Calculated properties

Crystal, System, Theory, Remark, Quadrupole coupling constant C_Q of ¹¹⁵In [MHz]
a-InGaZnO4 model prepared by cooling at 3 K/ps, "In atom (bonded to 5 O; 2.65 Å from the defect) at interstitial H (charge -1; as a hydroxyl; nearest metals Zn at 2.4 Å, Ga at 2.5 Å, In at 2.6 Å, In at 2.7 Å and Zn at 3.0 Å)", HSE06 on r²SCAN geometries, "such values missed their lab check, which had only other elements; a learned potential made the glass; it may ionize in a larger cell; metals trap two of the electrons, and in HSE06 such forms are almost never as stable as charge +1; includes a lasting rearrangement of the glass; the sign means little, as η is near 1", -227